Simulation summary

Q: What does HSE06 + spin-orbit coupling give for electrons in α-ZnP2O6 in C2/c?
A: The Seebeck coefficient at 300 K and a carrier concentration of 1e+18 cm⁻³ is -396 uV/K, the Seebeck coefficient at 300 K and a carrier concentration of 1e+19 cm⁻³ is -206 uV/K and the Seebeck coefficient at 300 K and a carrier concentration of 1e+20 cm⁻³ is -65 uV/K.

Task: estimate the HSE06 + spin-orbit coupling result for positive charge carriers (holes) in spinel Al$_2$CdS$_4$ in Fd$\bar{3}$m, No. 227.
Answer: Seebeck coefficient at 300 K and a carrier concentration of 1e+18 cm⁻³ 692 uV/K, Seebeck coefficient at 300 K and a carrier concentration of 1e+19 cm⁻³ 493 uV/K, Seebeck coefficient at 300 K and a carrier concentration of 1e+20 cm⁻³ 296 uV/K and Seebeck coefficient at 300 K and a carrier concentration of 1e+21 cm⁻³ 110 uV/K

Q: What does r2SCAN + spin-orbit coupling give for conduction electrons in Au$_2$BaSe$_2$ in I4$_1$/amd, No. 141?
A: The Seebeck coefficient at 300 K and a carrier concentration of 1e+18 cm⁻³ is -454 uV/K, the Seebeck coefficient at 300 K and a carrier concentration of 1e+19 cm⁻³ is -260 uV/K, the Seebeck coefficient at 300 K and a carrier concentration of 1e+20 cm⁻³ is -94 uV/K and the Seebeck coefficient at 300 K and a carrier concentration of 1e+21 cm⁻³ is -24 uV/K.

Q: What does HSE06 + spin-orbit coupling give for conduction electrons in Rb$_2$UO$_2$Cl$_4$·2H$_2$O in P$\bar{1}$, No. 2 (remark: The electrons are so heavy that they may hop rather than move in bands, which the calculation assumes)?
A: The Seebeck coefficient at 300 K and a carrier concentration of 1e+18 cm⁻³ is -754 uV/K, the Seebeck coefficient at 300 K and a carrier concentration of 1e+19 cm⁻³ is -555 uV/K, the Seebeck coefficient at 300 K and a carrier concentration of 1e+20 cm⁻³ is -356 uV/K and the Seebeck coefficient at 300 K and a carrier concentration of 1e+21 cm⁻³ is -145 uV/K.

Task: estimate the HSE06 + spin-orbit coupling result for conduction electrons in ordered ZnTe$_{0.5}$Se$_{0.5}$ in I$\bar{4}$2d, No. 122.
Answer: Seebeck coefficient at 300 K and a carrier concentration of 1e+18 cm⁻³ -233 uV/K, Seebeck coefficient at 300 K and a carrier concentration of 1e+19 cm⁻³ -81 uV/K and Seebeck coefficient at 300 K and a carrier concentration of 1e+20 cm⁻³ -22 uV/K

Task: estimate the HSE06 + spin-orbit coupling result for positive charge carriers (holes) in O$_9$Ta$_3$Y in P2$_1$/m, No. 11.
Answer: Seebeck coefficient at 300 K and a carrier concentration of 1e+18 cm⁻³ 734 uV/K, Seebeck coefficient at 300 K and a carrier concentration of 1e+19 cm⁻³ 536 uV/K, Seebeck coefficient at 300 K and a carrier concentration of 1e+20 cm⁻³ 340 uV/K and Seebeck coefficient at 300 K and a carrier concentration of 1e+21 cm⁻³ 153 uV/K

Task: estimate the HSE06 + spin-orbit coupling result for conduction electrons in B$_2$CaF$_8$ in C2/m, No. 12.
Answer: Seebeck coefficient at 300 K and a carrier concentration of 1e+18 cm⁻³ -446 uV/K, Seebeck coefficient at 300 K and a carrier concentration of 1e+19 cm⁻³ -253 uV/K, Seebeck coefficient at 300 K and a carrier concentration of 1e+20 cm⁻³ -92 uV/K and Seebeck coefficient at 300 K and a carrier concentration of 1e+21 cm⁻³ -22 uV/K

Task: estimate the r2SCAN + spin-orbit coupling result for holes in antiperovskite Sc3InC in Pm-3m (remark: The undoped crystal's own electrons and holes change the coefficient by 10 μV/K or more up to 10²⁰ per cm³ at 300 K, up to 10²⁰ at 600 K and up to 10²¹ at 900 K, and the second set's often at heavier doping and lower temperature too. Those values, of which some even have their sign reversed, hang on the overlap, and on giving electrons and holes the same relaxation time. r2SCAN can close a real gap. HSE06 gives these bands no gap).
Answer: Seebeck coefficient at 300 K and a carrier concentration of 1e+18 cm⁻³ -38 uV/K, Seebeck coefficient at 300 K and a carrier concentration of 1e+19 cm⁻³ -36 uV/K, Seebeck coefficient at 300 K and a carrier concentration of 1e+20 cm⁻³ -9 uV/K and Seebeck coefficient at 300 K and a carrier concentration of 1e+21 cm⁻³ 50 uV/K

Task: estimate the HSE06 + spin-orbit coupling result for hole-type charge carriers in strontium scandium aluminum selenide Sr₂ScAlSe₅ in Cmc2₁, no. 36.
Answer: Seebeck coefficient at 300 K and a carrier concentration of 1e+18 cm⁻³ 483 uV/K, Seebeck coefficient at 300 K and a carrier concentration of 1e+19 cm⁻³ 292 uV/K, Seebeck coefficient at 300 K and a carrier concentration of 1e+20 cm⁻³ 137 uV/K and Seebeck coefficient at 300 K and a carrier concentration of 1e+21 cm⁻³ 33 uV/K

Task: estimate the r2SCAN + spin-orbit coupling result for holes in Cd2TeS in P-4m2 (remark: The undoped crystal's own electrons and holes change the coefficient by 10 μV/K or more up to 10¹⁸ per cm³ at 900 K, and the second set's often at heavier doping and lower temperature too. Those values hang on the gap, and on giving electrons and holes the same relaxation time. r2SCAN usually makes a gap too narrow. HSE06 gives these bands a gap of 1.15 eV).
Answer: Seebeck coefficient at 300 K and a carrier concentration of 1e+18 cm⁻³ 379 uV/K, Seebeck coefficient at 300 K and a carrier concentration of 1e+19 cm⁻³ 202 uV/K, Seebeck coefficient at 300 K and a carrier concentration of 1e+20 cm⁻³ 102 uV/K and Seebeck coefficient at 300 K and a carrier concentration of 1e+21 cm⁻³ 58 uV/K

Task: estimate the HSE06 + spin-orbit coupling result for conduction electrons in BaCu$_2$P$_2$S$_6$ in P$\bar{1}$, No. 2.
Answer: Seebeck coefficient at 300 K and a carrier concentration of 1e+18 cm⁻³ -568 uV/K, Seebeck coefficient at 300 K and a carrier concentration of 1e+19 cm⁻³ -371 uV/K, Seebeck coefficient at 300 K and a carrier concentration of 1e+20 cm⁻³ -185 uV/K and Seebeck coefficient at 300 K and a carrier concentration of 1e+21 cm⁻³ -55 uV/K

Task: estimate the HSE06 + spin-orbit coupling result for conduction electrons in Al$_2$Pt$_3$Sr in P6/mmm, No. 191.
Answer: Seebeck coefficient at 300 K and a carrier concentration of 1e+18 cm⁻³ 2 uV/K, Seebeck coefficient at 300 K and a carrier concentration of 1e+19 cm⁻³ 2 uV/K, Seebeck coefficient at 300 K and a carrier concentration of 1e+20 cm⁻³ 1 uV/K and Seebeck coefficient at 300 K and a carrier concentration of 1e+21 cm⁻³ -5 uV/K

Q: What does HSE06 + spin-orbit coupling give for positive charge carriers (holes) in Ba$_2$Ge$_2$OS$_6$Zn in P$\bar{4}$2$_1$m, No. 113?
A: The Seebeck coefficient at 300 K and a carrier concentration of 1e+18 cm⁻³ is 707 uV/K, the Seebeck coefficient at 300 K and a carrier concentration of 1e+19 cm⁻³ is 509 uV/K, the Seebeck coefficient at 300 K and a carrier concentration of 1e+20 cm⁻³ is 313 uV/K and the Seebeck coefficient at 300 K and a carrier concentration of 1e+21 cm⁻³ is 125 uV/K.

Task: estimate the r2SCAN + spin-orbit coupling result for positive charge carriers (holes) in BaHgS$_2$ in Pmc2$_1$, No. 26.
Answer: Seebeck coefficient at 300 K and a carrier concentration of 1e+18 cm⁻³ 608 uV/K, Seebeck coefficient at 300 K and a carrier concentration of 1e+19 cm⁻³ 411 uV/K, Seebeck coefficient at 300 K and a carrier concentration of 1e+20 cm⁻³ 226 uV/K and Seebeck coefficient at 300 K and a carrier concentration of 1e+21 cm⁻³ 67 uV/K

Q: What does r2SCAN + spin-orbit coupling give for holes in 3R-MoS2 in R3m (remark: The undoped crystal's own electrons and holes change the coefficient by 10 μV/K or more up to 10¹⁸ per cm³ at 900 K, and the second set's often at heavier doping and lower temperature too. Those values hang on the gap, and on giving electrons and holes the same relaxation time. r2SCAN usually makes a gap too narrow. HSE06 gives these bands a gap of 1.41 eV)?
A: The Seebeck coefficient at 300 K and a carrier concentration of 1e+18 cm⁻³ is 456 uV/K, the Seebeck coefficient at 300 K and a carrier concentration of 1e+19 cm⁻³ is 261 uV/K, the Seebeck coefficient at 300 K and a carrier concentration of 1e+20 cm⁻³ is 98 uV/K and the Seebeck coefficient at 300 K and a carrier concentration of 1e+21 cm⁻³ is 25 uV/K.

Task: estimate the HSE06 + spin-orbit coupling result for positive charge carriers (holes) in Se$_3$Ti in P2$_1$/m, No. 11.
Answer: Seebeck coefficient at 300 K and a carrier concentration of 1e+18 cm⁻³ 489 uV/K, Seebeck coefficient at 300 K and a carrier concentration of 1e+19 cm⁻³ 294 uV/K, Seebeck coefficient at 300 K and a carrier concentration of 1e+20 cm⁻³ 113 uV/K and Seebeck coefficient at 300 K and a carrier concentration of 1e+21 cm⁻³ 42 uV/K